Computed values

Formula  Symmetry  System  Method  Remark  Result
Li4GeCS6  Cm, no. 8  -  DFT-PBE  -  formation energy -0.66 eV per atom
CoNi2Cu2  R3m  -  SevenNet-l3i5 (machine-learned potential)  -  polycrystalline shear modulus in the Voigt-Reuss-Hill approximation 64.14 GPa; VRH-averaged elastic modulus E 174.1 GPa; elastic tensor component C11 322.6 GPa; elastic tensor component C12 165.0 GPa; elastic tensor component C13 136.3 GPa; elastic tensor component C33 311.1 GPa
Si2CGe  P3m1, no. 156  -1.2% uniaxial strain along [0001]  PET-OMat-S (machine-learned potential)  without LO-TO splitting  maximum zone-center phonon frequency (no LO-TO splitting) 699 cm^-1
Sr2HfLaO6  Fm-3m, no. 225  -  DFT-PBE  -  computed VBM–CBM gap 0.00 eV